| compound | symmetry | system | theory | result | lab value |
|---|---|---|---|---|---|
| Nb1 Re1 S2 Se2 | #160 | at 3 GPa | PBE+D3(BJ) | unit cell dimension a 3.275 Å; unit-cell edge length c 34.35 Å; volumetric mass density 7.826 g/cc; average distance from each atom to its closest neighbor 2.457 Å; d_min(Se–first shell) 2.526 Å; maximum first-shell bond length around selenium 2.566 Å | - |
| C2 Si1 Zr1 | #156 | +1% uniaxial strain along [1-100] | PBE | unit cell dimension a 3.365 Å; unit-cell edge length c 11.11 Å; volumetric mass density 4.397 g/cc; average distance from each atom to its closest neighbor 1.991 Å; d_min(Si–first shell) 1.858 Å; maximum first-shell bond length around silicon 2.031 Å | - |
| Hg7ZnSe3Te5 | R3m | +1.5% biaxial strain in the (0001) plane | PBEsol | unit cell dimension a 4.540 Å; unit-cell edge length c 86.59 Å; volumetric mass density 7.556 g/cc; average distance from each atom to its closest neighbor 2.714 Å; d_min(Zn–first shell) 2.634 Å; maximum first-shell bond length around zinc 2.721 Å | - |
| Ga2 Ni3 Sn2 | #8 | +2% uniaxial strain along [100] | PBE | unit cell dimension a 12.11 Å; lattice constant b 3.957 Å; unit-cell edge length c 5.054 Å; volumetric mass density 7.879 g/cc; average distance from each atom to its closest neighbor 2.513 Å; d_min(Ni–first shell) 2.483 Å | - |
| zirconium titanate | #11 | +1.5% biaxial strain in the (100) plane | PBE | unit cell dimension a 5.356 Å; lattice constant b 3.512 Å; unit-cell edge length c 7.525 Å; volumetric mass density 4.915 g/cc; average distance from each atom to its closest neighbor 1.982 Å; d_min(O–first shell) 1.944 Å | unstrained ZrTiO4 (orthorhombic, Pbcn): density 5.15 g/cm³ (theoretical density from unit cell) |
| Mo3 Te8 W1 | #44 | -2% biaxial strain in the (010) plane | r2SCAN+rVV10 | unit cell dimension a 3.476 Å; lattice constant b 28.72 Å; unit-cell edge length c 6.020 Å; volumetric mass density 8.249 g/cc; average distance from each atom to its closest neighbor 2.712 Å; d_min(Te–first shell) 2.711 Å | - |
| Co1 Ge2 Ni3 Si2 | #6 | +0.5% uniaxial strain along [001] | r2SCAN | unit cell dimension a 5.274 Å; lattice constant b 3.268 Å; unit-cell edge length c 5.792 Å; volumetric mass density 7.262 g/cc; average distance from each atom to its closest neighbor 2.292 Å; d_min(Co–first shell) 2.238 Å | - |
| Ag1 Cu1 Mg1 | #74 | -2% uniaxial strain along [010] | PBEsol | unit cell dimension a 4.987 Å; lattice constant b 5.348 Å; unit-cell edge length c 7.303 Å; volumetric mass density 6.675 g/cc; average distance from each atom to its closest neighbor 2.680 Å; d_min(Ag–first shell) 2.584 Å | - |
| Hg3ZnTe4 | P-4m2 | - | LDA | unit cell dimension a 4.477 Å; unit-cell edge length c 12.73 Å; volumetric mass density 7.662 g/cc; average distance from each atom to its closest neighbor 2.728 Å; d_min(Zn–first shell) 2.636 Å; maximum first-shell bond length around zinc 2.636 Å | - |
| Cd1 Se5 Zn4 | #160 | - | PBEsol | unit cell dimension a 4.041 Å; unit-cell edge length c 49.84 Å; volumetric mass density 5.432 g/cc; average distance from each atom to its closest neighbor 2.455 Å; d_min(Se–first shell) 2.432 Å; maximum first-shell bond length around selenium 2.620 Å | - |
| Cl4 Ni1 Pb1 | #12 | -3% biaxial strain in the (100) plane | rev-vdW-DF2 | unit cell dimension a 11.67 Å; lattice constant b 3.624 Å; unit-cell edge length c 6.829 Å; volumetric mass density 4.819 g/cc; average distance from each atom to its closest neighbor 2.488 Å; d_min(Ni–first shell) 2.411 Å | - |
| Hf2SSe2Te | Cm | - | PBE+D3(BJ) | unit cell dimension a 14.11 Å; lattice constant b 3.721 Å; unit-cell edge length c 6.454 Å; volumetric mass density 7.427 g/cc; average distance from each atom to its closest neighbor 2.637 Å; lattice parameter β (conventional cell) 117.1 ° | - |